Computed values

crystal  method  remark  result
oxygen on a monolayer of Ni on Co(0001)  the mean of r2SCAN and BEEF-vdW  -  energy of adsorption of oxygen at 1/4 ML surface coverage -2.15 eV; differential adsorption energy of oxygen on going from 1/2 to 1 monolayer 0.286 eV; ΔWF at 1/4 ML coverage 1.02 eV; O–surface stretching frequency at 1/4 ML 496 1/cm; E(swapped) − E(unswapped) for the top two layers under oxygen -0.12 eV atom⁻¹
chemisorbed O on 1 ML Ir/Rh(111) strained by -2%  PET-MAD (a learned potential)  -  energy of adsorption of oxygen at 1/4 ML surface coverage -2.69 eV; ΔE_ads(O, 1/4 → 1/2 ML) -2.29 eV; differential adsorption energy of oxygen on going from 1/2 to 1 monolayer -0.733 eV; O–surface stretching frequency at 1/4 ML 535 1/cm
+2%-strained Li/Ag/Au(111) surface (one Li layer) with adsorbed oxygen  PET-MAD (a learned potential)  -  energy of adsorption of oxygen at 1/4 ML surface coverage -4.85 eV; ΔE_ads(O, 1/4 → 1/2 ML) -3.96 eV; differential adsorption energy of oxygen on going from 1/2 to 1 monolayer -2.15 eV; O–surface stretching frequency at 1/4 ML 235 1/cm
oxygen on a monolayer of Be on Co on Be(0001) at +4.1% strain  PET-MAD (a learned potential)  -  energy of adsorption of oxygen at 1/4 ML surface coverage -5.37 eV; ΔE_ads(O, 1/4 → 1/2 ML) -5.36 eV; differential adsorption energy of oxygen on going from 1/2 to 1 monolayer -4.02 eV; O–surface stretching frequency at 1/4 ML 492 1/cm
oxygen adsorbed on Ag(111) strained by +1%  HSE06 (our DFT code)  -  energy of adsorption of oxygen at 1/4 ML surface coverage 0.194 eV; ΔWF at 1/4 ML coverage 1.39 eV
oxygen adsorbed on Cr(110) strained by +1%  the mean of r2SCAN and BEEF-vdW  unreliable for Cr and the heavier lanthanides  energy of adsorption of oxygen at 1/4 ML surface coverage -4.56 eV; ΔE_ads(O, 1/4 → 1/2 ML) -3.84 eV; differential adsorption energy of oxygen on going from 1/2 to 1 monolayer -2.90 eV; ΔWF at 1/4 ML coverage 0.065 eV; O–surface stretching frequency at 1/4 ML 517 1/cm; E(swapped) − E(unswapped) for the top two layers under oxygen 0.00 eV atom⁻¹
O on Zn(0001)  r2SCAN (our DFT code, four layers)  -  energy of adsorption of oxygen at 1/4 ML surface coverage -1.87 eV; ΔE_ads(O, 1/4 → 1/2 ML) -1.52 eV; differential adsorption energy of oxygen on going from 1/2 to 1 monolayer 1.25 eV; ΔWF at 1/4 ML coverage 1.4 eV; O–surface stretching frequency at 1/4 ML 432 1/cm
chemisorbed O on 1 ML Ru/Ir(111)  BEEF-vdW (Quantum ESPRESSO)  -  energy of adsorption of oxygen at 1/4 ML surface coverage -2.72 eV; ΔE_ads(O, 1/4 → 1/2 ML) -2.15 eV; differential adsorption energy of oxygen on going from 1/2 to 1 monolayer -1.57 eV; ΔWF at 1/4 ML coverage 0.25 eV
oxygen adsorbed on Cu(111) strained by -2%  PET-MAD (a learned potential)  -  energy of adsorption of oxygen at 1/4 ML surface coverage -2.59 eV; ΔE_ads(O, 1/4 → 1/2 ML) -1.09 eV; differential adsorption energy of oxygen on going from 1/2 to 1 monolayer 0.657 eV; O–surface stretching frequency at 1/4 ML 497 1/cm
O on Ni(111)  RPA (GPAW)  -  energy of adsorption of oxygen at 1/4 ML surface coverage -1.78 eV
chemisorbed O on 1 ML Ti/Zr(0001) strained by +4%  PET-MAD (a learned potential)  -  energy of adsorption of oxygen at 1/4 ML surface coverage -7.38 eV; ΔE_ads(O, 1/4 → 1/2 ML) -7.09 eV; differential adsorption energy of oxygen on going from 1/2 to 1 monolayer -6.02 eV; O–surface stretching frequency at 1/4 ML 460 1/cm
oxygen adsorbed on Pt(111) strained by -3%  r2SCAN (VASP, four layers)  -  energy of adsorption of oxygen at 1/4 ML surface coverage -0.863 eV; ΔE_ads(O, 1/4 → 1/2 ML) -0.553 eV; ΔWF at 1/4 ML coverage 0.08 eV; O–surface stretching frequency at 1/4 ML 497 1/cm
chemisorbed O on 1 ML Lu/Sc(0001) strained by +7%  r2SCAN (VASP, four layers)  -  energy of adsorption of oxygen at 1/4 ML surface coverage -6.66 eV; ΔE_ads(O, 1/4 → 1/2 ML) -6.51 eV; differential adsorption energy of oxygen on going from 1/2 to 1 monolayer -6.39 eV
oxygen adsorbed on Ir(111) strained by +3%  r2SCAN (VASP)  -  energy of adsorption of oxygen at 1/4 ML surface coverage -1.77 eV; ΔE_ads(O, 1/4 → 1/2 ML) -1.46 eV; ΔWF at 1/4 ML coverage 0.13 eV; O–surface stretching frequency at 1/4 ML 412 1/cm
O on W(110)  r2SCAN (our DFT code)  -  energy of adsorption of oxygen at 1/4 ML surface coverage -4.42 eV; ΔE_ads(O, 1/4 → 1/2 ML) -4.31 eV; differential adsorption energy of oxygen on going from 1/2 to 1 monolayer -3.76 eV; ΔWF at 1/4 ML coverage -0.01 eV; O–surface stretching frequency at 1/4 ML 522 1/cm
chemisorbed O on 1 ML Pt/Ir(111) strained by +2%  HSE06 (VASP)  -  energy of adsorption of oxygen at 1/4 ML surface coverage -0.774 eV; ΔE_ads(O, 1/4 → 1/2 ML) -0.356 eV; differential adsorption energy of oxygen on going from 1/2 to 1 monolayer 0.899 eV; ΔWF at 1/4 ML coverage 0.60 eV
+1%-strained Fe/Rh/Ir(111) surface (one Fe layer) with adsorbed oxygen  r2SCAN (our DFT code)  -  energy of adsorption of oxygen at 1/4 ML surface coverage -4.16 eV; ΔE_ads(O, 1/4 → 1/2 ML) -2.98 eV; differential adsorption energy of oxygen on going from 1/2 to 1 monolayer -2.00 eV; ΔWF at 1/4 ML coverage 0.32 eV
oxygen on Pd(111) at +1% strain  BEEF-vdW (VASP)  -  energy of adsorption of oxygen at 1/4 ML surface coverage -1.16 eV; ΔWF at 1/4 ML coverage 0.62 eV
oxygen on a monolayer of Ni on Cu on Ni(111) at +2% strain  r2SCAN (our DFT code)  -  energy of adsorption of oxygen at 1/4 ML surface coverage -3.06 eV; ΔE_ads(O, 1/4 → 1/2 ML) -1.84 eV; differential adsorption energy of oxygen on going from 1/2 to 1 monolayer -0.449 eV; O–surface stretching frequency at 1/4 ML 510 1/cm
oxygen adsorbed on V(110) strained by -1%  the mean of r2SCAN and BEEF-vdW  -  energy of adsorption of oxygen at 1/4 ML surface coverage -5.11 eV; ΔE_ads(O, 1/4 → 1/2 ML) -4.49 eV; differential adsorption energy of oxygen on going from 1/2 to 1 monolayer -3.47 eV; ΔWF at 1/4 ML coverage -0.17 eV; O–surface stretching frequency at 1/4 ML 501 1/cm; E(swapped) − E(unswapped) for the top two layers under oxygen 0.00 eV atom⁻¹
O on Rh(111)  r2SCAN (VASP, four layers)  -  energy of adsorption of oxygen at 1/4 ML surface coverage -2.08 eV; ΔE_ads(O, 1/4 → 1/2 ML) -1.71 eV; differential adsorption energy of oxygen on going from 1/2 to 1 monolayer -0.769 eV; ΔWF at 1/4 ML coverage 0.60 eV; O–surface stretching frequency at 1/4 ML 484 1/cm
O on Re/Pt/Re(0001) (ε = -3.8%)  r2SCAN (our DFT code)  -  energy of adsorption of oxygen at 1/4 ML surface coverage -3.43 eV; ΔE_ads(O, 1/4 → 1/2 ML) -3.40 eV; differential adsorption energy of oxygen on going from 1/2 to 1 monolayer -3.02 eV; O–surface stretching frequency at 1/4 ML 574 1/cm
oxygen on Pb(111) at +3% strain  PET-MAD (a learned potential)  -  energy of adsorption of oxygen at 1/4 ML surface coverage -2.44 eV; ΔE_ads(O, 1/4 → 1/2 ML) -2.57 eV; differential adsorption energy of oxygen on going from 1/2 to 1 monolayer -2.68 eV; O–surface stretching frequency at 1/4 ML 259 1/cm
O* on the Ir(111)-supported V monolayer  r2SCAN (our DFT code)  -  energy of adsorption of oxygen at 1/4 ML surface coverage -6.15 eV; ΔE_ads(O, 1/4 → 1/2 ML) -5.32 eV; differential adsorption energy of oxygen on going from 1/2 to 1 monolayer -4.10 eV; ΔWF at 1/4 ML coverage -0.14 eV; O–surface stretching frequency at 1/4 ML 530 1/cm